Li7Cu (#65) (+4.5% shear strain between [010] and [100]) was studied in LDA, where its mean density of states in a window of roughly ±0.2 eV centred on E_F equals 0.393 states/eV per atom, its strain-induced change in total energy equals 1.774 meV per atom and its tangential stress equals 0.792 GPa.
Within HSE06, Ru2RhAl (#123) is found to have a mean density of states in a window of roughly ±0.2 eV centred on E_F of 0.541 states/eV per atom and an average Fermi velocity of 6.295 10⁵ m/s.
W2RuPt2Si4 (#156) was studied in WC, where its mean density of states in a window of roughly ±0.2 eV centred on E_F equals 0.413 states/eV per atom.
ScTaCoSi2 (#12) was studied in TPSS, where its mean density of states in a window of roughly ±0.2 eV centred on E_F equals 0.656 states/eV per atom.
Within r2SCAN, BaAlTe2F (#123) (on the lattice of BaScTe2F) is found to have a mean density of states in a window of roughly ±0.2 eV centred on E_F of 0.264 states/eV per atom, a Hill shear modulus of 25.37 GPa, a Young's modulus (Voigt–Reuss–Hill average) of 61.23 GPa, a C11 of 64.24 GPa, a C12 of 21.90 GPa and a C13 of 20.57 GPa.
Within HSE06, Ga4Bi3Sb (#107) is found to have a mean density of states in a window of roughly ±0.2 eV centred on E_F of 0.180 states/eV per atom.
Fe4Co2PdNi (P4mm) (at 6 GPa) was studied in LDA, where its mean density of states in a window of roughly ±0.2 eV centred on E_F equals 0.971 states/eV per atom, its spin polarisation near the Fermi level equals -66.82 % and its maximum spin magnetic moment on a single atom equals 2.712 Bohr magnetons.
Ti5Cu3Ga2 (P3m1) was studied in LDA, where its mean density of states in a window of roughly ±0.2 eV centred on E_F equals 0.833 states/eV per atom and its maximum spin magnetic moment on a single atom equals 0.001 Bohr magnetons.
Within HSE06, LiZrPdIn (#129) is found to have a mean density of states in a window of roughly ±0.2 eV centred on E_F of 0.215 states/eV per atom.
Within r2SCAN, K2TaBr6 (#225) (-0.75% biaxial strain in the (001) plane) is found to have a mean density of states in a window of roughly ±0.2 eV centred on E_F of 0.967 states/eV per atom, a strain-induced change in total energy of 0.265 meV per atom and an avg. in-plane stress (+ = tension) of -0.171 GPa.
Within PBEsol, WIn2OF5 (#107) (at 6 GPa) is found to have a mean density of states in a window of roughly ±0.2 eV centred on E_F of 0.589 states/eV per atom.
rocksalt tantalum carbide (-3.6% biaxial strain in the (111) plane, other dimensions held) was studied in HSE06, where its mean density of states in a window of roughly ±0.2 eV centred on E_F equals 0.236 states/eV per atom, its average Fermi velocity equals 12.31 10⁵ m/s, its strain-induced change in total energy equals 81.29 meV per atom and its avg. in-plane stress (+ = tension) equals -35.60 GPa.
Within vdW-DF-cx, WRu3NiSi5 (#99) is found to have a mean density of states in a window of roughly ±0.2 eV centred on E_F of 0.455 states/eV per atom.
W8Pt (#139) (at 12 GPa) was studied in optB88-vdW, where its mean density of states in a window of roughly ±0.2 eV centred on E_F equals 0.800 states/eV per atom.
Within PBEsol, CaPdPO6 (#149) (-3.6% biaxial strain in the (0001) plane, other dimensions held) (remark: doubtful: the average over energy may be far from the value at the Fermi level itself, and can even change the other way) is found to have a mean density of states in a window of roughly ±0.2 eV centred on E_F of 0.670 states/eV per atom.
PtAg3 (#221) (at 4 GPa) was studied in HSE06 (remark: doubtful: the k-mesh, or the interpolation on it, may be too coarse), where its mean density of states in a window of roughly ±0.2 eV centred on E_F equals 0.258 states/eV per atom and its average Fermi velocity equals 11.20 10⁵ m/s.
Within HISS+SOC, Zr2PtIr3Si4 (#115) (on the lattice of Zr2PtNi3Si4) is found to have a mean density of states in a window of roughly ±0.2 eV centred on E_F of 0.237 states/eV per atom.
Within PBEsol, CsDyO2 (#166) (on the lattice of RbDyO2) (remark: doubtful: the average over energy may be far from the value at the Fermi level itself, and can even change the other way) is found to have a mean density of states in a window of roughly ±0.2 eV centred on E_F of 1.246 states/eV per atom.
Within PBEsol, PtCo4Ni3 (#25) (+2% biaxial strain in the (010) plane) is found to have a mean density of states in a window of roughly ±0.2 eV centred on E_F of 1.188 states/eV per atom, a spin polarisation near the Fermi level of -71.34 %, a maximum spin magnetic moment on a single atom of 1.759 Bohr magnetons, a strain-induced change in total energy of 7.605 meV per atom and an avg. in-plane stress (+ = tension) of 5.107 GPa.
Within r2SCAN, MgAu4In2 (I4/mmm) is found to have a mean density of states in a window of roughly ±0.2 eV centred on E_F of 0.312 states/eV per atom.
Within rMGGAC, IrRhPb4 (#123) is found to have a mean density of states in a window of roughly ±0.2 eV centred on E_F of 0.420 states/eV per atom.
Ru3Ga (Fm-3m) was studied in LDA, where its mean density of states in a window of roughly ±0.2 eV centred on E_F equals 1.073 states/eV per atom, its average Fermi velocity equals 2.065 10⁵ m/s, its spin polarisation near the Fermi level equals -4.14 % and its maximum spin magnetic moment on a single atom equals 0.822 Bohr magnetons.
PtPdIn4 (P4/mmm) was studied in PBEsol, where its mean density of states in a window of roughly ±0.2 eV centred on E_F equals 0.390 states/eV per atom.
Within optPBE-vdW, YbSb2O4I (#123) is found to have a mean density of states in a window of roughly ±0.2 eV centred on E_F of 0.430 states/eV per atom.